First-principles data

Within r2SCAN, Na26ScNb7O32 (space group P1) is found to have an incompressibility of 74 GPa.

Within r2SCAN, AlNi2Li (space group #225) is found to have an incompressibility of 130 GPa.

Within r2SCAN, WMgCa5O6F6 (space group #1) is found to have an incompressibility of 95 GPa.

Within r2SCAN, Rh2O3 (space group #60) is found to have an incompressibility of 263 GPa.

Ta3NdO9 (space group #11) was studied in r2SCAN, where its incompressibility equals 146 GPa.

Ni4Mg3O8 (space group #166) was studied in r2SCAN+U, where its incompressibility equals 172 GPa.

PrOI (space group P4/nmm) was studied in r2SCAN, where its incompressibility equals 24 GPa.

Within r2SCAN, Ba2CO4 (space group #62) is found to have an incompressibility of 92 GPa.